Calculated properties

Calculations on PtPdNiSi3 (Pm) with r2SCAN yield a cell volume per atom of 13.4 Å^3/atom.

With PBEsol, we obtain for Ba3Mg4Zn2Sb6 (P31m) a cell volume per atom of 30.4 Å^3/atom.

Calculations on URuGa5 (P4/mmm) with GAM (remark: not the ground state; doubtful) yield a cell volume per atom of 18.7 Å^3/atom.

With PET-OMAD-S (machine-learned potential), we obtain for NbW2 (Fd-3m) a cell volume per atom of 17.1 Å^3/atom.